Simulation summary

PBE gives a (100)-oriented ordered Hf$_{0.5}$Ti$_{0.5}$O$_{2}$ surface (space group #113) (4.7 Å thick) an ionization potential (IP) of 7.90 eV.
PET-OMat-S (machine-learned potential) gives a neutral Te vacancy in Cd2SeTe (space group R3m) (28-atom cell, from the pure elements) a defect formation energy of 2.12 eV.
PBEsol predicts that a (001)-oriented EuTe surface (space group #225) (6.4 Å thick) has a work function Φ of 3.10 eV. When EuTe (Fm-3m) is measured, the work function is 3.6 eV.
PBEsol gives a Te substitutional on Sb in ordered AlP$_{0.25}$As$_{0.5}$Sb$_{0.25}$ (space group #160) (1/4 substitution) an energy of substitution of 0.02 eV.
PBE0@PBE predicts that a film with its surfaces parallel to the (101) planes of GeO$_{2}$ (ca. 7 Å thick, outermost oxygen exchanged for selenium) has an electron affinity (EA) of 4.03 eV.
HSE06@PBE predicts that the (100) surface of Cd5S4Se (space group Imm2) (4.2 Å film) has a calculated lowest direct bandgap of 2.925 eV.
PBEsol gives HfTa$_{3}$Se$_{5}$O$_{3}$ (space group #25) a cell volume per atom of 19.3 Å³ per atom.
PBEsol gives the (110) surface of Cs3BrI2 (space group P4/mmm) (9.4 Å film) a ⟨d$_{NN}$⟩ of 3.739 Å, a film thickness t from the outermost nuclear positions of 6.417 Å and a separation of the closest pair of atoms of 3.603 Å.
PBEsol gives ordered SnTe$_{0.5}$Se$_{0.5}$ (space group #123) (remark: doubtful) a G$_{Hill}$ of 30.61 GPa, an isotropic Young's modulus in the Voigt–Reuss–Hill (VRH) scheme of 76.94 GPa, a ν$_{VRH}$ of 0.257, a longitudinal sound speed in the polycrystalline material of 3.814 km s⁻¹, a polycrystalline transverse sound velocity of 2.182 km s⁻¹ and a θ$_{D}$ from elastic constants of 235.8 K.
LDA gives a (001)-oriented TiGeO$_{4}$ surface (space group #88) (10.2 Å thick) a calculated lowest direct bandgap of 2.654 eV.
PBE gives PdTeSe (space group #156) a cell volume per atom of 22.7 Å³ per atom.
PBE gives the neutral Li vacancy (next to 6 Li and 4 N) in Li$_{16}$Nb$_{2}$N$_{8}$O (space group #148) (simulation box of 27 atoms) (remark: doubtful) a total magnetization of the cell of 1 Bohr magnetons.
PBE+D3(BJ) gives Nb substituting for Ti in Hf3TiS5Se3 (space group P3m1) (1 in 4) (remark: doubtful) a total magnetization of the cell of 0.120 Bohr magnetons and a maximum site-projected spin moment of 0.036 Bohr magnetons.
PBEsol predicts that a neutral O self-interstitial in ordered Mg$_{0.5}$Zn$_{0.5}$WO$_{4}$ (space group #3) (simulation box of 24 atoms) has a maximum host-atom displacement Δr$_{max}$ of 0.596 Å.
PBE gives a (100)-oriented WVO$_{4}$ surface (space group #65) (6.6 Å thick) a net magnetic moment μ of 0.22 Bohr magnetons per atom.
PBE predicts that ScTaO$_{4}$ (space group #12) has a cell volume per atom of 14.0 Å³ per atom.
LDA gives a (100)-oriented TlGaTe$_{2}$ surface (space group #140) (4.2 Å thick) an electron affinity (EA) of 4.58 eV.
PBE predicts that CoAl$_{6}$ (space group #12) has a lattice parameter a of 11.96 Å, a unit-cell parameter b of 2.788 Å, a cell length c of 6.661 Å, a density ρ of 3.472 g/cm³, a ⟨d$_{NN}$⟩ of 2.615 Å and a conventional-cell β of 108.0 deg.
PW91 gives a (010)-oriented ordered Zr$_{0.5}$Ti$_{0.5}$Si surface (space group #11) (5.5 Å thick) (remark: doubtful: it includes the strain energy of another functional's geometry) a specific surface energy of 1.77 J m-2.
PBEsol predicts that the neutral P vacancy (site 5 of 5) in In$_{2}$Ga$_{4}$P$_{5}$As (space group #6) (simulation box of 24 atoms) has an average outward breathing displacement of the defect's nearest neighbours of -0.146 Å and a maximum host-atom displacement Δr$_{max}$ of 0.394 Å.
SCAN gives neutral Ga on the Sb site (next to 2 Ga and 2 In) in InGa$_{2}$Sb$_{3}$ (space group #8) (30-atom supercell, elemental reference states) (remark: doubtful: it includes the strain energy of another functional's geometry) a defect formation energy of 1.22 eV.
LDA gives epsilon-Ti$_{2}$N (space group #136) a DOS within ~0.4 eV of E$_{F}$ of 0.511 states/eV per atom.
r2SCAN+rVV10 gives HfSiTe (space group #129) a DOS within ~0.4 eV of E$_{F}$ of 0.208 states/eV per atom.
PBEsol predicts that the (110) surface of YSc3InN5 (space group I4mm) (9.2 Å film) has an ionization potential (IP) of 3.57 eV.
r2SCAN predicts that a Nb substitutional on W in a sheet of WSeTe (1/12 substitution) has a lattice parameter a of 3.443 Å, a unit-cell parameter b of 5.939 Å, a z$_{max}$ − z$_{min}$ of the atomic positions of 3.799 Å, an average bond length at the dopant site (6 nearest neighbors) of 2.679 Å and a per-atom area change ΔA/A$_{0}$ of 0.550 %.
PBE+D3(BJ) gives Ge substituting for Ga in beta-GaSe (space group P63/mmc) (1 in 16) a calculated energy gap between occupied and unoccupied states of 0.000 eV.
WC gives a film with its surfaces parallel to the (001) planes of CdIn$_{2}$ (approx. thickness: 8 Å, orientation: {111} (parent cubic basis), substitution: Sn for outermost In) (remark: doubtful: the k-mesh, or the interpolation on it, may be too coarse) a DOS within ~0.2 eV of E$_{F}$ of 0.778 states/eV per atom.
PET-MAD-S 1.6 (machine-learned potential) predicts that PtPdSi$_{2}$ (space group #31) has a K$_{0}$ of 162 GPa.
MACE-MPA-0 (machine-learned potential) gives neutral As on the Cu site (next to 4 As and 8 Cu) in ordered Cu$_{3}$P$_{0.5}$As$_{0.5}$ (space group #123) (32-atom supercell, elemental reference states) a defect formation energy of 1.07 eV.
r2SCAN gives rutile SnO2 (space group P42/mnm) a calculated lowest direct bandgap of 1.430 eV. Experimentally, SnO2 (P42/mnm) has a band gap of 3.7 eV (rutile).
PET-MAD-S 1.6 (machine-learned potential) gives CsKPtC$_{2}$ (space group #156) a cell volume per atom of 26.5 Å³ per atom.
r2SCAN+rVV10 predicts that the neutral Ge vacancy in GeSi$_{2}$O$_{6}$ (space group #5) (36-atom supercell, elemental reference states) (remark: doubtful: it includes the strain energy of another functional's geometry) has a defect formation energy of 12.77 eV.